Computed values

* Rh2Si on Si(001), with segregated Ge: r2SCAN with HSE06 band edges (remark: this method failed its lab check) Ec − EF at the interface 0.63 eV, EF − Ev at the interface 0.49 eV